Calculated properties

Ga6InN2As5 in Cm by PET-OMat-S (machine-learned potential) -> K$_{0}$ 71 GPa
NaCd2GaO4 in I-42m by DFT (PBEsol) -> K$_{0}$ 82 GPa
tetragonal Mg$_{2}$CuAlTe$_{4}$ in I$\bar{4}$2m by PET-OMat-S (machine-learned potential) -> K$_{0}$ 41 GPa
cubic PuMg$_{2}$ in Fd$\bar{3}$m by DFT (PBEsol) -> K$_{0}$ 38 GPa
rhombohedral NiPbH$_{6}$ in R$\bar{3}$m by optB88-vdW -> K$_{0}$ 46 GPa
Pb4GeSe3Te2 in R-3m by PET-OMat-S (machine-learned potential) -> K$_{0}$ 43 GPa
TiAg2Al in P4/mmm by hybrid DFT (HSE06) -> K$_{0}$ 105 GPa
trigonal KZnInCl$_{6}$ in P312 by DFT (PBEsol) -> K$_{0}$ 20 GPa
cubic CrRu$_{3}$ in Pm$\bar{3}$m, in the CrCo$_{3}$ lattice by DFT (r2SCAN) -> K$_{0}$ 894 GPa
rhombohedral SrTl$_{2}$As$_{2}$ in R$\bar{3}$m by SevenNet-l3i5 (machine-learned potential) -> K$_{0}$ 27 GPa
trigonal AgScSe$_{2}$ in P3m1 by DFT (PBEsol) -> K$_{0}$ 68 GPa
trigonal KIrS$_{2}$ in P$\bar{3}$m1 by DFT (r2SCAN) -> K$_{0}$ 79 GPa